phonons alone in PBEsol, at 300 K predicts that ZrBeB (P63/mmc, #194) has a mean free path of electrons at 300 K of 7.3 nm.
phonons alone in PBEsol, at 300 K predicts that Na3Ir4Sb4 (I-43m, #217) has a mean free path of electrons at 300 K of 5.8 nm.